W2MoSiC4 in P3m1, P3m1 order with 40% unlike pairs by DFT-LDA (remark: doubtful: it includes the strain energy of another functional's geometry) -> energy relative to the P3m1 order with 20% unlike pairs -2.467 meV/atom